First-principles data

When monoclinic YIn₂N₃ in C2/c, monoclinic ((001) plane strained biaxially by -4.5%, remaining dimensions unchanged) is calculated with r2SCAN, the nearest-neighbor distance averaged over all atoms is 2.256 Å, the minimum distance from Y to its nearest neighbors is 2.305 Å and the d_max from Y to its first coordination shell is 2.355 Å. When TaWMoSi6 in Cm (+4.5% shear strain between [100] and [010]) is calculated with PBEsol, the nearest-neighbor distance averaged over all atoms is 2.575 Å, the minimum distance from W to its nearest neighbors is 2.574 Å and the d_max from W to its first coordination shell is 2.671 Å. When a sheet of ordered MoS₀.₅Se₁.₅ is calculated with PBEsol, the nearest-neighbor distance averaged over all atoms is 2.453 Å, the thickness d from the bottommost to the topmost atom is 3.381 Å, the cell length a is 3.236 Å, the unit-cell edge length b is 5.600 Å and the average distance from the Mo site to the atoms in its nearest-neighbour shell is 2.669 Å. When a sheet of ordered Ga₂Se₁.₅Te₁.₅ (keeping the Sb₄Se₃Te₃ lattice) is calculated with r2SCAN, the nearest-neighbor distance averaged over all atoms is 2.549 Å, the thickness d from the bottommost to the topmost atom is 7.505 Å and the average nearest-neighbor distance at the 6-coordinate Ga site is 2.881 Å. We ran PBE on tetragonal Hf₂VSiO₈ in P4̄m2, tetragonal (pressurized to 1.5 GPa) (remark: doubtful) and found that its nearest-neighbor distance averaged over all atoms is 1.944 Å. When tetragonal CaTl₂Si₂ in P4mm, tetragonal ((110) plane strained biaxially by +1%, remaining dimensions unchanged) is calculated with PBEsol, the nearest-neighbor distance averaged over all atoms is 2.846 Å, the minimum distance from Si to its nearest neighbors is 2.754 Å and the d_max from Si to its first coordination shell is 3.268 Å. We ran PBEsol on tetragonal In₂GaP₃ in I4̄m2, tetragonal (keeping the In₂GaAs₃ lattice) and found that its nearest-neighbor distance averaged over all atoms is 2.556 Å and its average nearest-neighbor distance at the 4-coordinate P site is 2.578 Å. We ran PBE on monoclinic LuIn₃O₆ in Cm, monoclinic (keeping the GaIn₃O₆ lattice) and found that its nearest-neighbor distance averaged over all atoms is 2.103 Å and its average nearest-neighbor distance at the 4-coordinate Lu site is 2.165 Å. We ran r2SCAN on trigonal Hg₃SeTe₂ in P3m1, trigonal (keeping the Cd₃SeTe₂ lattice) and found that its nearest-neighbor distance averaged over all atoms is 2.752 Å and its average nearest-neighbor distance at the 4-coordinate Hg site is 2.782 Å. We ran PBE on trigonal Mg₈S₄Se₃Te in P3m1, trigonal ((0001) plane strained biaxially by +2.25%, remaining dimensions unchanged) and found that its nearest-neighbor distance averaged over all atoms is 2.550 Å, its minimum distance from S to its nearest neighbors is 2.469 Å and its d_max from S to its first coordination shell is 2.566 Å. When rhombohedral TaWCSi in R3m, rhombohedral (keeping the TaNbCSi lattice) is calculated with PBE, the nearest-neighbor distance averaged over all atoms is 2.303 Å and the average nearest-neighbor distance at the 3-coordinate W site is 2.132 Å. When Td-tantalum iridium tetratelluride ((001) plane strained biaxially by +2%, remaining dimensions unchanged) is calculated with r2SCAN+D3(BJ), the nearest-neighbor distance averaged over all atoms is 2.694 Å, the minimum distance from Te to its nearest neighbors is 2.642 Å and the d_max from Te to its first coordination shell is 2.977 Å. When orthorhombic ordered PtGe₀.₂₅Si₀.₇₅ in Pmn2₁, orthorhombic ((010) plane strained biaxially by +3.6%, remaining dimensions unchanged) is calculated with PBEsol, the nearest-neighbor distance averaged over all atoms is 2.437 Å, the minimum distance from Ge to its nearest neighbors is 2.519 Å and the d_max from Ge to its first coordination shell is 3.017 Å. When W4Se7Te in P3m1 (+3% biaxial strain in the (0001) plane, other dimensions held) is calculated with PBE+D3(BJ), the nearest-neighbor distance averaged over all atoms is 2.574 Å, the minimum distance from Te to its nearest neighbors is 2.720 Å and the d_max from Te to its first coordination shell is 2.720 Å. We ran r2SCAN on Ta2Nb2CN3 in Cm (+3% uniaxial strain along [100], other dimensions held) and found that its nearest-neighbor distance averaged over all atoms is 2.178 Å, its minimum distance from N to its nearest neighbors is 2.210 Å and its d_max from N to its first coordination shell is 2.374 Å. When orthorhombic TaTiSi₂ in Cmmm, orthorhombic (keeping the HfTiSi₂ lattice) is calculated with LDA, the nearest-neighbor distance averaged over all atoms is 2.627 Å and the average nearest-neighbor distance at the 12-coordinate Ta site is 2.819 Å. When monoclinic Cr₇MoN₈ in Cm, monoclinic ((001) plane strained biaxially by +1.5%, remaining dimensions unchanged) is calculated with PBE (remark: doubtful), the nearest-neighbor distance averaged over all atoms is 1.992 Å, the minimum distance from Mo to its nearest neighbors is 2.057 Å and the d_max from Mo to its first coordination shell is 2.167 Å. We ran PBEsol on MgCuZn2O4 in P3m1 (on the lattice of MgCdZn2O4) and found that its nearest-neighbor distance averaged over all atoms is 2.014 Å and its average nearest-neighbor distance at the 4-coordinate Cu site is 2.026 Å. When orthorhombic silicon(IV) oxide (SiO₂) in Fddd, orthorhombic (uniaxial [001] strain of +3.6%, laterally clamped) is calculated with PBEsol, the nearest-neighbor distance averaged over all atoms is 1.630 Å, the minimum distance from O to its nearest neighbors is 1.627 Å and the d_max from O to its first coordination shell is 1.636 Å. When trigonal dicalcium nitride hydride (Ca₂NH) in P3̄m1, trigonal (keeping the Ca₂NF lattice) is calculated with PBE, the nearest-neighbor distance averaged over all atoms is 2.462 Å and the average nearest-neighbor distance at the 6-coordinate H site is 2.692 Å. When AuZn in Pm-3m (on the lattice of CuZn) is calculated with PBE, the nearest-neighbor distance averaged over all atoms is 2.563 Å and the average nearest-neighbor distance at the 8-coordinate Au site is 2.563 Å. We ran PBEsol on CoAl4 in I4/m (+1.6% uniaxial strain along [001], other dimensions held) and found that its nearest-neighbor distance averaged over all atoms is 2.653 Å, its minimum distance from Al to its nearest neighbors is 2.644 Å and its d_max from Al to its first coordination shell is 2.799 Å. When trigonal In₃GaSe₃S in P3m1, trigonal ((0001) plane strained biaxially by +2%, remaining dimensions unchanged) is calculated with PBE+D3(BJ), the nearest-neighbor distance averaged over all atoms is 2.603 Å, the minimum distance from S to its nearest neighbors is 2.564 Å and the d_max from S to its first coordination shell is 2.564 Å. When rhombohedral LaBiAl₂O₆ in R32, rhombohedral ((0001) plane strained biaxially by +2%, remaining dimensions unchanged) is calculated with r2SCAN, the nearest-neighbor distance averaged over all atoms is 2.040 Å, the minimum distance from Bi to its nearest neighbors is 2.425 Å and the d_max from Bi to its first coordination shell is 2.425 Å.